First-principles data

1. a Si dangling bond (backed by one Ge, one O and one Si) near the interface of HfO2/SiO2 on Si0.5Ge0.5(001) strained to Si, 0.7 Å into the Si0.5Ge0.5 from interface 1, the upper (001) face of Si0.5Ge0.5 against SiO2, total charge 0, reaction: Si-H → bare Si + H in a nearby bond: HISS + transition-state theory with a kT/h prefactor (remark: one path at one site in one model; the same calculation in HSE06 missed its lab check) log10 of the ZPE-corrected forward rate constant in s⁻¹ at 125 °C -29.5, log10 of the ZPE-corrected forward rate constant in s⁻¹ at 400 °C -12.0, log10(k$_{rev}$/s⁻¹) with zero-point energy correction at 125 °C 1.6, log10(k$_{rev}$/s⁻¹) with zero-point energy correction at 400 °C 6.5
2. Si dangling bond back-bonded to two Si and one O near the Al$_2$O$_3$/Si(001) interface, 0.6 Å into the Si from interface 2, the lower (001) face of Si against Al2O3, total charge 0, reaction: Si-H + HF → Si-F + H2: r2SCAN + transition-state theory with a kT/h prefactor (remark: one path at one site in one model; r2SCAN's zero-point terms may not suit the hybrids; not checked against measurements) log10 of the ZPE-corrected forward rate constant in s⁻¹ at 125 °C 7.3, log10 of the ZPE-corrected forward rate constant in s⁻¹ at 400 °C 9.8, log10(k$_{rev}$/s⁻¹) with zero-point energy correction at 125 °C -9.1, log10(k$_{rev}$/s⁻¹) with zero-point energy correction at 400 °C 0.1
3. O-vacancy defect near the interface of an amorphous HfO$_2$ film on amorphous SiO$_2$, 1.4 Å into the amorphous SiO2 from interface 2, total charge +1, reaction: H in the O vacancy → the vacancy + H on a nearby anion: HISS + transition-state theory with a kT/h prefactor (remark: one path at one site in one model; an end point may not be fully relaxed; may include a change elsewhere in the stack; more than one step, with one saddle converged; the reactants have a lower arrangement; not checked against measurements) log10 of the ZPE-corrected forward rate constant in s⁻¹ at 125 °C -29.9, log10 of the ZPE-corrected forward rate constant in s⁻¹ at 400 °C -12.2
4. regular Ge-Ge bond near the GeO$_2$/Ge(001) interface (model 2), 0.0 Å into the Ge from interface 1, total charge 0, reaction: Ge-Ge + H2 → Ge-H + H-Ge: HISS + transition-state theory with a kT/h prefactor (remark: one path at one site in one model; not checked against measurements) log10 of the ZPE-corrected forward rate constant in s⁻¹ at 125 °C -17.4, log10 of the ZPE-corrected forward rate constant in s⁻¹ at 400 °C -4.8, log10(k$_{rev}$/s⁻¹) with zero-point energy correction at 125 °C -10.5, log10(k$_{rev}$/s⁻¹) with zero-point energy correction at 400 °C -0.7
5. •Si≡O3 defect near the SiO$_2$/Si(001) interface, 3.1 Å into the amorphous SiO2 from interface 1, total charge 0, reaction: Si-H + H2O → Si-OH + H2: HISS + transition-state theory with a kT/h prefactor (remark: one path at one site in one model; not checked against measurements) log10 of the ZPE-corrected forward rate constant in s⁻¹ at 125 °C -9.0, log10 of the ZPE-corrected forward rate constant in s⁻¹ at 400 °C 0.2, log10(k$_{rev}$/s⁻¹) with zero-point energy correction at 125 °C -20.8, log10(k$_{rev}$/s⁻¹) with zero-point energy correction at 400 °C -6.8
6. N vacancy near the SiO$_2$/GaN interface, polar faces of GaN, 0.7 Å into the GaN from interface 2, the N face, (000-1), of GaN against SiO2, total charge +1, reaction: among the atoms of the N vacancy + H2, a step that breaks Ga-H and Si-H and forms Ga-H and Si-H: HSE06 + transition-state theory with a kT/h prefactor (remark: one path at one site in one model; a more direct path may be much lower; not checked against measurements) log10 of the ZPE-corrected forward rate constant in s⁻¹ at 125 °C 1.7, log10 of the ZPE-corrected forward rate constant in s⁻¹ at 400 °C 6.5
7. Ge dangling bond back-bonded to two Ge and one O near the Al$_2$O$_3$/Ge(001) interface, 0.3 Å into the Ge from interface 2, the lower (001) face of Ge against Al2O3, total charge 0, reaction: Ge-H + HF → Ge-F + H2: r2SCAN+rVV10 + transition-state theory with a kT/h prefactor (remark: one path at one site in one model; the reactants have a lower arrangement; not checked against measurements) log10 of the ZPE-corrected forward rate constant in s⁻¹ at 125 °C -2.0, log10 of the ZPE-corrected forward rate constant in s⁻¹ at 400 °C 4.3
8. Ge dangling bond backed by two Si and one Ge near the interface of SiO$_2$ on relaxed Si$_{0.25}$Ge$_{0.75}$(001), 0.9 Å into the Si0.25Ge0.75 from interface 1, total charge 0, reaction: Ge• + HF → Ge-F + H: RPBE + transition-state theory with a kT/h prefactor (remark: one path at one site in one model; the released atom ends up bonded, not free; an end point may not be fully relaxed; not checked against measurements) log10 of the ZPE-corrected forward rate constant in s⁻¹ at 125 °C 1.2, log10 of the ZPE-corrected forward rate constant in s⁻¹ at 400 °C 6.2
9. regular O atom near the interface of Al2O3 on cation-terminated In0.5Ga0.5As(001), 1.5 Å into the amorphous Al2O3 from interface 2, the lower cation-terminated (001) face of In0.5Ga0.5As against Al2O3, total charge +1, reaction: H in a bond of the channel → H on the interface's O: HSE06 + transition-state theory with a kT/h prefactor (remark: one path at one site in one model; the bonds that change differ from those named; not checked against measurements) log10 of the ZPE-corrected forward rate constant in s⁻¹ at 125 °C 1.6, log10 of the ZPE-corrected forward rate constant in s⁻¹ at 400 °C 6.4
10. an N dangling bond (backed by two Si) near the interface of Si3N4 on the polar faces of Al0.25Ga0.75N, 4.8 Å into the amorphous Si3N4 from interface 2, the N face, (000-1), of Al0.25Ga0.75N against Si3N4, total charge 0, reaction: N-H + H′2 → N-H′ + HH′: r2SCAN + transition-state theory with a kT/h prefactor (remark: one path at one site in one model; more than one step, with one saddle converged; HSE06 and r2SCAN have different tops; not checked against measurements) log10 of the ZPE-corrected forward rate constant in s⁻¹ at 125 °C -7.2, log10 of the ZPE-corrected forward rate constant in s⁻¹ at 400 °C 1.3, log10(k$_{rev}$/s⁻¹) with zero-point energy correction at 125 °C -7.2, log10(k$_{rev}$/s⁻¹) with zero-point energy correction at 400 °C 1.3
11. O-vacancy defect near the interface between Al$_2$SiO$_5$ and GaN(0001), 3.0 Å into the amorphous Al2SiO5 from interface 1, the Ga face, (0001), of GaN against Al2SiO5, total charge +1, reaction: H in the O vacancy → the vacancy + H on a nearby anion: HISS + transition-state theory with a kT/h prefactor (remark: one path at one site in one model; not checked against measurements) log10 of the ZPE-corrected forward rate constant in s⁻¹ at 125 °C -14.5, log10 of the ZPE-corrected forward rate constant in s⁻¹ at 400 °C -3.1
12. vacant O site near the interface of SiO$_2$ on 4H-SiC (0001) and (000-1), 1.2 Å into the amorphous SiO2 from interface 2, the C face, (000-1), of 4H-SiC against SiO2, total charge 0, reaction: among the atoms of Si-Si + H2, a step that breaks H-H and forms Si-H and Si-H: RPBE + transition-state theory with a kT/h prefactor (remark: one path at one site in one model; a more direct path may be much lower; not checked against measurements) log10 of the ZPE-corrected forward rate constant in s⁻¹ at 125 °C -1.9, log10 of the ZPE-corrected forward rate constant in s⁻¹ at 400 °C 4.4, log10(k$_{rev}$/s⁻¹) with zero-point energy correction at 125 °C -17.9, log10(k$_{rev}$/s⁻¹) with zero-point energy correction at 400 °C -5.1
13. a Si dangling bond (backed by three Si) near the interface of HfO2 on Si(001), 0.6 Å into the Si from interface 1, the upper (001) face of Si against HfO2, total charge 0, reaction: Si-H + H2O → Si-OH + H2: r2SCAN+rVV10 + transition-state theory with a kT/h prefactor (remark: one path at one site in one model; not checked against measurements) log10 of the ZPE-corrected forward rate constant in s⁻¹ at 125 °C -7.1, log10 of the ZPE-corrected forward rate constant in s⁻¹ at 400 °C 1.3, log10(k$_{rev}$/s⁻¹) with zero-point energy correction at 125 °C -6.4, log10(k$_{rev}$/s⁻¹) with zero-point energy correction at 400 °C 1.7
14. O-vacancy defect near the interface of an amorphous Hf$_{0.5}$Zr$_{0.5}$O$_2$ film on amorphous SiO$_2$, 1.2 Å into the amorphous Hf0.5Zr0.5O2 from interface 1, total charge +2, reaction: H in the O vacancy + H on a nearby anion → the vacancy + H2: HSE06 + transition-state theory with a kT/h prefactor (remark: one path at one site in one model; may include a change elsewhere in the stack; not checked against measurements) log10 of the ZPE-corrected forward rate constant in s⁻¹ at 125 °C -0.7, log10 of the ZPE-corrected forward rate constant in s⁻¹ at 400 °C 5.1, log10(k$_{rev}$/s⁻¹) with zero-point energy correction at 125 °C -1.0, log10(k$_{rev}$/s⁻¹) with zero-point energy correction at 400 °C 4.9
15. unsaturated three-coordinated C with three C back-bonds close to the interface of SiO$_2$ on diamond(111), 0.7 Å into the diamond from interface 1, total charge 0, reaction: C• + H2O → C-OH + H: HISS + transition-state theory with a kT/h prefactor (remark: one path at one site in one model; not checked against measurements) log10 of the ZPE-corrected forward rate constant in s⁻¹ at 125 °C -28.0, log10 of the ZPE-corrected forward rate constant in s⁻¹ at 400 °C -11.0, log10(k$_{rev}$/s⁻¹) with zero-point energy correction at 125 °C -0.4, log10(k$_{rev}$/s⁻¹) with zero-point energy correction at 400 °C 5.3
16. O vacancy near the interface in HfO$_2$/SiO$_2$/Si(001), 0.3 Å into the Si from interface 1, the upper (001) face of Si against SiO2, total charge 0, reaction: Si-Si + H2O → Si-OH + H-Si: HISS + transition-state theory with a kT/h prefactor (remark: one path at one site in one model; the molecule starts bonded to another atom; not checked against measurements) log10 of the ZPE-corrected forward rate constant in s⁻¹ at 125 °C -29.8, log10 of the ZPE-corrected forward rate constant in s⁻¹ at 400 °C -12.1
17. regular bond between Al and O near the interface of amorphous Al$_2$O$_3$ on (001) SnO, 1.5 Å into the amorphous Al2O3 from interface 1, total charge 0, reaction: Al-O + H2 → Al-H + H-O: HISS + transition-state theory with a kT/h prefactor (remark: one path at one site in one model; not checked against measurements) log10 of the ZPE-corrected forward rate constant in s⁻¹ at 125 °C 7.0, log10 of the ZPE-corrected forward rate constant in s⁻¹ at 400 °C 9.6, log10(k$_{rev}$/s⁻¹) with zero-point energy correction at 125 °C 5.8, log10(k$_{rev}$/s⁻¹) with zero-point energy correction at 400 °C 9.0
18. SiO$_2$/Si$_{0.5}$Ge$_{0.5}$(001) interface with the Si$_{0.5}$Ge$_{0.5}$ strained to Si, Si dangling bond (backed by two Si and one Ge, a model of the Pb1 centre) near the interface, 1.0 Å into the Si0.5Ge0.5 from interface 1, total charge 0, reaction: Si• + HF → Si-F + H: LC-ωPBE + transition-state theory with a kT/h prefactor (remark: one path at one site in one model; a route with other bond changes is lower; the released atom ends up bonded, not free; not checked against measurements) log10 of the ZPE-corrected forward rate constant in s⁻¹ at 125 °C -9.3, log10 of the ZPE-corrected forward rate constant in s⁻¹ at 400 °C 0.0, log10(k$_{rev}$/s⁻¹) with zero-point energy correction at 125 °C -6.1, log10(k$_{rev}$/s⁻¹) with zero-point energy correction at 400 °C 1.9